Relaxed structures from a DFT study of the gas-phase oxidative addition Rh(Me-amd)(CO)2 + CH4 → RhH(Me-amd)(CH3)(CO)2; Me-amd: N,N'-dimethylacetamidinate

They can include metastable forms and fragments. Learned potentials proposed many of the starting structures.

A free molecule (7 C, 13 H, 2 N, 2 O and 1 Rh atoms, singlet), relaxed in ωB97X-D3(BJ):
25
pbc="F F F"
Rh -0.054 0.388 -1.51
C -0.946 1.936 -0.445
H -1.705 2.513 -0.995
H -0.162 2.637 -0.123
H -1.419 1.494 0.445
C -1.818 -1.799 0.42
H -1.634 -2.429 1.306
H -2.1 -2.47 -0.408
H -2.696 -1.161 0.637
N -0.679 -1.008 0.04
C 0.32 -0.645 0.816
C 0.515 -1.021 2.261
H 0.299 -0.152 2.903
H -0.145 -1.844 2.562
H 1.556 -1.322 2.443
N 1.158 0.155 0.156
C 2.187 0.959 0.76
H 2.954 1.197 0.007
H 1.797 1.917 1.151
H 2.688 0.434 1.591
C -1.374 0.644 -2.818
O -2.187 0.851 -3.588
C 1.035 -1.013 -2.431
O 1.709 -1.782 -2.918
H 0.701 1.519 -2.262
